Calculations on an ordered monolayer of the phosphonic acid C8H19O3P (R-PO(OH)2 → RPO3H* + ½ H2, R = octyl) on clean aluminum (111) surface (4.84 molecules per nm², 1 per cell) with rev-vdW-DF2 yield a number of gauche bonds in the tails of 0 per cell, a mean number of bonds to the surface of 2 per molecule and a mean bond length from the molecule's O to the surface's Al of 1.96 Å.
With HSE06 ΔSCF on r2SCAN+rVV10 geometries, we obtain for a C atom (bonded to 3 H and C; one of 2 alike) of intact adsorbed acetylacetone (enol) on bare GaAs (110) substrate (coverage 0.74 per nm²) (remark: not checked against measurements) a core-level C 1s binding-energy shift (relative to C bonded to 3 H and C in gaseous Hacac, a mean over 2 such atoms) of -0.60 eV.
Calculations on the etch step Br2(g) → Br (on a further Si) + Br (on a further Si), with the surface's Si-Si parted, and Si-H formed (the first reaction of Br2 near the Ge-Si back bond of (*Si)GeBr3) on Si(111), with one H on each top Si atom (1.15 nm² cell) with HSE06-D3(BJ)//r2SCAN+rVV10 (remark: not checked against measurements) yield an adsorption energy before reaction (negative if bound) of -0.46 eV and a reaction energy (from the separated reactants to the product) of -0.08 eV.
With LC-ωPBE-D3(BJ)/SMD//B3LYP-D4, we obtain for the aqueous oxidation of the Ge-Ge bond of Ge(OGeH3)3-GeH3 (a cluster model of germanium under its native oxide) by HO2⁻ (3 further explicit waters, etchant at 1 mol/L, multistep oxidation) (remark: this method missed its lab check; ωB97M-V's barriers for Ge and SiGe are far above those from measured etch rates) a Gibbs energy barrier at 25 °C (largest rise from the reactants or any minimum reached first) of 106.5 kJ/mol and a log10 of the Eyring rate per bond in s⁻¹ (25 °C, 1 mol/L of etchant) of -5.9.
With dielectric-dependent range-separated hybrid r2SCAN, we obtain for the Cl adatom adsorbed above the outer S atomic plane of free-standing monolayer Janus 2H-WSSe a most stable charge with Fermi level in mid gap of 0.00 e, a highest stable charge of 1 e and a lowest stable charge of -1 e.
Calculations on an ordered monolayer of the carboxylic acid C12H25NO2 (R-COOH → RCOO* + ½ H2, R = 11-aminoundecyl) on clean gold (111) surface (5.49 molecules per nm², 2 per cell) with rev-vdW-DF2 (remark: this kind of calculation missed its lab check; such changes were mostly too negative; without the herringbone reconstruction) yield a change in work function on coating of -1.52 eV.
With LC-ωPBE-D3(BJ)/SMD//B3LYP-D4 with no outer waters, we obtain for the aqueous conversion of [ReO3(C4H5O6)(H2O)] (distorted octahedral, singlet, ligand bound by 1 alcohol O and 1 carboxyl O, protonated at alcohol O and carboxyl O ×2) to [ReO2(C4H4O6)(OH)(H2O)] (octahedral, singlet, ligand bound by 1 alcohol O and 1 carboxyl O, protonated at alcohol O and carboxyl O) (balanced by liquid water; ligand, in any protonation state: L-tartrate) (remark: not checked against measurements) a standard Gibbs energy change at 25 °C of 10.0 kJ/mol.
With harmonic transition-state theory on RPBE//rev-vdW-DF2, we obtain for CH$_{2}$CHCHC* → CHCHCHC* + H* on the Al-terminated Ni$_{2}$Al$_{3}$(10$\bar{1}$1) surface a log10 of the forward rate constant in s⁻¹ (200 °C) of 3.6, a log10 of the forward rate constant in s⁻¹ (300 °C) of 5.2, a log10 of the forward rate constant in s⁻¹ (400 °C) of 6.4 and a log10 of the backward rate constant in s⁻¹ (300 °C, per site at unit coverages) of 5.6.
Calculations on Ru [Fm$\bar{3}$m, #225] (in tension along [110], other stresses relaxed) with RPBE (remark: not checked against measurements; in r2SCAN an instability sets in before the peak) yield an engineering tensile strain at the peak stress of 15 %.
With PBEsol on HSE06 geometries, we obtain for the ($\mathrm{F_{O}}$ + $\mathrm{Al_{Zr}}$) complex in monoclinic ZrO$_{2}$ [P2$_{1}$/c, #14] (charge +1, spin 1/2, on the O site with 3 Zr at a mean 2.09 Å, about C1 symmetry, nucleus: O with 1 Al at 1.98 Å and 3 Zr at 2.15 to 2.34 Å, 2.68 Å from the atom with the most spin) (remark: a lower, rearranged state exists) an isotropic ¹⁷O hyperfine coupling a of -2.04 MHz, an axial ¹⁷O hyperfine coupling b (A∥ = a + 2b) of -5.92 MHz, a quadrupole coupling eQVzz/h of ¹⁷O of 0.96 MHz and a net spin on the atom (in its Voronoi cell) of 0.035 electrons.
With r2SCAN, we obtain for a Ga atom (bonded to 5 O; 3.65 Å from the defect) at an O vacancy (charge 0; the missing O was bonded to 3 Ga; nearest metals Ga at 1.5 Å, Ga at 1.7 Å, Ga at 2.5 Å, Ga at 3.3 Å and Ga at 3.5 Å) in amorphous multicomponent oxide with In, Ga and Zn cations in a mole ratio of 1:4:1 (remark: not checked against measurements; a learned potential made the glass; with the core hole its sign may differ) an initial-state Ga 1s binding-energy shift (relative to its element's mean in the defect-free film) of -0.51 eV and an initial-state Ga 1s binding-energy shift (relative to the same atom without the defect) of -0.07 eV.
With r2SCAN, we obtain for an In atom (bonded to 6 O at 2.09 to 2.36 Å) in amorphous oxide of In and Ga in the atomic ratio 3:1 (defect-free, quenched sample 8) (remark: such values missed their lab check, which had only other elements; a learned potential made the glass) a quadrupole coupling C_Q of ¹¹⁵In of -212 MHz and a field-gradient asymmetry η of 0.66.
Calculations on the gas-phase dissociative ionization e⁻ + ZrH(iPr)3 → Zr(iPr)3 + H⁺ + 2 e⁻ with PBE0-D3(BJ)//ωB97X-D3(BJ) (remark: not checked against measurements) yield a thermochemical threshold energy at 0 K of 16.77 eV.
With RPBE//r2SCAN+rVV10, we obtain for the etch step (*GeH)(*Si)2Si(OH) + H2O(g) + H2O(g) → (*GeH)(*Si)Si(OH)2 + *SiH + H2O(g) (H2O breaking the Si-Si back bond, with a second H2O as the proton's relay) on Si$_{0.5}$Ge$_{0.5}$(100)-(2×1):H (one H per dimer atom) (at the Si that starts bonded to O at 1.66, Si at 2.35, Si at 2.36 and Ge at 2.47 Å, whose 2.36 Å bond breaks, 1.22 nm² cell) (remark: not checked against measurements; one random arrangement of the alloy) a co-adsorption energy of both molecules before reaction (negative if bound) of -0.28 eV, a reaction energy (from the separated reactants to the separated products) of 0.06 eV, a reaction energy (from the separated reactants to the adsorbed products, before desorption) of 0.12 eV and a desorption energy of the gaseous product of -0.06 eV.
Calculations on an O atom (bonded to 2 Ga and 1 Zn at 1.83 to 2.05 Å) (the lower in coupling of 2 such) in amorphous Ga-Zn oxide (Ga:Zn = 1:1) (defect-free, quenched sample 5) with HSE06 on r2SCAN geometries (remark: such values missed their lab check; a learned potential made the glass) yield a quadrupole coupling C_Q of ¹⁷O of 5.97 MHz.
Calculations on the ($\mathrm{Li_{i}}$ + $\mathrm{N_{O}}$) complex in low quartz (SiO$_{2}$) (net spin 1 μB at charge -1 and 0 μB at charge -2, in a metastable form at charge -2) with HSE06 (remark: one charge is never the lowest (negative U); the pair isn't bound at some charges) yield a transition level above valence band (-1/-2) of 7.16 eV and a transition level below conduction band (-1/-2) of 0.66 eV.
With r2SCAN+rVV10 on r2SCAN geometries, we obtain for an extra La atom in hydrogenated amorphous silicon carbonitride (SiCN:H) with 21% H (charge +1, mean over cells) (remark: not checked against measurements; the glass is a bond-switching model; the guest binds to a flaw of the glass in some cells; a lower path may be missing; the glass settles at the lowest site, which raises the barrier) a barrier to migrate 10 Å from its lowest site of 4.21 eV.
Calculations on a $\mathrm{Cl_{S}}$ center in zinc-blende ZnS with DD-RSH-CAM (remark: this method missed its lab check) yield a transition level above valence band (+1/-1) of 3.97 eV and a transition level below conduction band (+1/-1) of 0.12 eV.
Calculations on the reaction Ti-O + NH3 → Ti-NH2 + H-O of one molecule with one Ti-O bond in TiSi$_{2}$O$_{6}$ glass (at one 1.82 Å bond picked for a low transition state, with the attacked Ti bonded to 6 O, and the leaving O to 1 Si and 1 Ti at an angle of 140° to the bond) with transition-state theory on r2SCAN+rVV10 (remark: not checked against measurements; a learned potential made the glass; other bonds change too; the search is unsure in glasses with a metal; the attacked bond doesn't fully break; no tunnelling or back reaction) yield a log10 of the rate per bond in s⁻¹ (in equilibrium with the gas at 1 bar, 400 °C) of 3.1 and a log10 of the rate per bond in s⁻¹ (in equilibrium with the gas at 1 bar, 900 °C) of 3.7.
Calculations on an O atom (bonded to 3 In; 2.00 Å from the defect) at interstitial H (charge -1; as a hydroxyl; nearest metals In at 2.6 Å, In at 2.7 Å, In at 2.9 Å, In at 3.2 Å and In at 3.2 Å) in In$_{2}$O$_{3}$ in the amorphous phase with r2SCAN (remark: such values missed their lab check; a learned potential made the glass; metals trap two of the electrons, and in HSE06 such forms are almost never as stable as charge +1; includes a lasting rearrangement of the glass) yield a quadrupole coupling C_Q of ¹⁷O of 3.96 MHz and a field-gradient asymmetry η of 0.45.
With r2SCAN, we obtain for an O atom (bonded to 1 In, 1 Ga and 1 Zn; to 2 In, 1 Ga and 1 Zn without the defect; 3.21 Å from the defect) at an O vacancy (charge +2; the missing O was bonded to 1 In and 1 Ga; nearest metals In at 2.3 Å, Zn at 2.9 Å, Ga at 3.1 Å, In at 3.2 Å and In at 3.3 Å) in InGaZnO$_{4}$ (amorphous, quench rate = 3 K/ps) (remark: such values missed their lab check; a learned potential made the glass; includes a lasting rearrangement of the glass; the sign means little, as η is near 1) a quadrupole coupling C_Q of ¹⁷O of -3.81 MHz and a field-gradient asymmetry η of 0.97.
Calculations on the Sb PKA in GaSb [F$\bar{4}$3m, #216] (bonded to 4 Ga, 144-atom cell at 0 K, kicked about 3° off [110], 33° from pointing at a bonded neighbour, on a line that passes 0.2 Å from the Sb atom 4.3 Å ahead) with r2SCAN molecular dynamics (remark: not checked against measurements) yield a threshold displacement energy (for any lasting damage) of 15.0 eV and a threshold displacement energy (for a Frenkel pair, not necessarily of the struck atom) of 15.0 eV.
Calculations on a Hf atom (bonded to 5 O at 1.90 to 2.12 Å; 2.2 Å from the defect's centre; 5.2 Å into the amorphous HfO2 from the interface) at an O vacancy (charge +2; 3.1 Å into the amorphous HfO2 from the interface) in a stack of a-HfO$_{2}$/ML-MoS$_{2}$ with HSE06 on HSE06+D3(BJ) geometries (remark: one small model of the interface) yield an intrinsic-atomic-orbital (IAO) charge of Hf (ground state) of 1.53 e.
Calculations on the reaction HfCp(NH)Cl* → HfCpCl* + NH* on Hf/N-terminated HfN(100) with rev-vdW-DF2 (remark: this method missed its lab check) yield an activation barrier from the adsorbed reactant of 2.15 eV.